Crystal; Case; Theory; Remark; Result
a-SiO₂ slab with 4.1 surface OH per nm²; "RuO4 adsorbed on a full inhibitor layer of benzotriazole (bound by benzotriazole + OH* → C6H4N3* + H2O; 2.1 per nm²), less one molecule per cell,, simulation cell cross-section 1.45 nm²"; transition-state theory on optB88-vdW//r2SCAN+rVV10; "not checked against measurements; one patch of a glass that a learned potential made; the reference layer relaxed to a lower form; the slab has a lower form; with estimated vibrations"; "activation energy for molecular desorption from the Arrhenius equation at 250 °C 0.46 eV; log10 of the molecular desorption rate constant in s⁻¹ at 150 °C 9.9; log10 of the molecular desorption rate constant in s⁻¹ at 250 °C 11.0; log10 of the molecular desorption rate constant in s⁻¹ at 350 °C 11.7"
W(110) (clean surface); "HfCl4 adsorbed on a full inhibitor layer of benzenethiol (bound by PhSH → C6H5* + S* + ½ H2; 2.0 per nm²), simulation cell cross-section 1.48 nm²"; transition-state theory on rev-vdW-DF2//r2SCAN+rVV10; "not checked against measurements; with estimated vibrations"; "activation energy for molecular desorption from the Arrhenius equation at 250 °C 1.04 eV; log10 of the molecular desorption rate constant in s⁻¹ at 150 °C 5.9; log10 of the molecular desorption rate constant in s⁻¹ at 250 °C 8.3; log10 of the molecular desorption rate constant in s⁻¹ at 350 °C 9.9"
a-Si₃N₄ surface bearing 4.3 NH₂ groups and 4.3 NH groups per nm²; "MoCl5 adsorbed on a full inhibitor layer of 1,2,4-triazole (bound by triazole + NH2* → C2H2N3* + NH3; 3.4 per nm²), simulation cell cross-section 1.16 nm²"; transition-state theory on rev-vdW-DF2//r2SCAN+rVV10; "not checked against measurements; one patch of a glass that a learned potential made; the slab has a lower form; with estimated vibrations"; "activation energy for molecular desorption from the Arrhenius equation at 400 °C 1.33 eV; log10 of the molecular desorption rate constant in s⁻¹ at 250 °C 6.2; log10 of the molecular desorption rate constant in s⁻¹ at 400 °C 9.1; log10 of the molecular desorption rate constant in s⁻¹ at 550 °C 10.9"
amorphous Al2O3 with 7.2 OH per nm²; "bis(cyclopentadienyl)dihydridomolybdenum adsorbed on a full inhibitor layer of acetylacetone (enol) (bound by Hacac + OH* → C5H7O2* + H2O; 3.6 per nm²), 1.11 nm² cell"; transition-state theory on rev-vdW-DF2//r2SCAN+rVV10; "not checked against measurements; one patch of a glass that a learned potential made; the slab has a lower form; with estimated vibrations"; "activation energy for molecular desorption from the Arrhenius equation at 250 °C 0.45 eV; log10 of the molecular desorption rate constant in s⁻¹ at 150 °C 11.6; log10 of the molecular desorption rate constant in s⁻¹ at 250 °C 12.7"
amorphous Ta2O5 with 4.7 OH per nm²; tetrakis(dimethylamido)molybdenum adsorbed, 1.27 nm² cell; transition-state theory on HSE06-D3(BJ)//r2SCAN+rVV10; "not checked against measurements; one patch of a glass that a learned potential made; the slab has a lower form"; "activation energy for molecular desorption from the Arrhenius equation at 250 °C 1.30 eV; log10 of the molecular desorption rate constant in s⁻¹ at 150 °C 9.0; log10 of the molecular desorption rate constant in s⁻¹ at 250 °C 12.0"
amorphous HfO2 with 6.7 OH per nm²; (2,4-dimethylpentadienyl)(ethylcyclopentadienyl)ruthenium adsorbed, 1.19 nm² cell; transition-state theory on ωB97M-V//r2SCAN+rVV10; "not checked against measurements; one patch of a glass that a learned potential made"; "activation energy for molecular desorption from the Arrhenius equation at 250 °C 1.42 eV; log10 of the molecular desorption rate constant in s⁻¹ at 150 °C 1.1; log10 of the molecular desorption rate constant in s⁻¹ at 250 °C 4.3; log10 of the molecular desorption rate constant in s⁻¹ at 350 °C 6.5; log10 of the molecular desorption rate constant in s⁻¹ at 450 °C 8.1"
a-WO₃ with 4.1 OH/nm² (W native oxide model); "bis(ethylcyclopentadienyl)ruthenium adsorbed on a full inhibitor layer of acetic acid (bound by AcOH + OH* → C2H3O2* + H2O; 3.4 per nm²), simulation cell cross-section 1.46 nm²"; transition-state theory on HSE06-D3(BJ)//r2SCAN+rVV10; "not checked against measurements; its electronic state is in doubt; may be too low, as electrons probably enter the slab's coarsely sampled conduction band; one patch of a glass that a learned potential made; with estimated vibrations"; "activation energy for molecular desorption from the Arrhenius equation at 250 °C 0.81 eV; log10 of the molecular desorption rate constant in s⁻¹ at 150 °C 8.5; log10 of the molecular desorption rate constant in s⁻¹ at 250 °C 10.4; log10 of the molecular desorption rate constant in s⁻¹ at 350 °C 11.6"
bare Mo(110); 1-hexene adsorbed, 1.12 nm² cell; transition-state theory on optB88-vdW//r2SCAN+rVV10; not checked against measurements; "activation energy for molecular desorption from the Arrhenius equation at 250 °C 1.99 eV; log10 of the molecular desorption rate constant in s⁻¹ at 150 °C -4.7; log10 of the molecular desorption rate constant in s⁻¹ at 250 °C -0.1; log10 of the molecular desorption rate constant in s⁻¹ at 350 °C 2.9; log10 of the molecular desorption rate constant in s⁻¹ at 450 °C 5.1"